First-principles data

BN (boron nitride) [No. 216], sulfur–vacancy defect pair (SN–VN), charge +1, spin 1/2, about Cs symmetry, nucleus: B with 2 N at 1.55 Å, 1 S at 1.87 Å and 1 B at 2.00 Å, 2.66 Å from the atom with the most spin / DD-PBE0 on HSE06 geometries (remark: a lower, rearranged state exists) / a_iso(¹¹B) 128 MHz / axial part b of the boron-11 hyperfine tensor (where A∥ = a + 2b) 10.9 MHz / boron-11 quadrupole coupling constant (QCC) 1.53 MHz / Voronoi spin population of the atom 0.125 electrons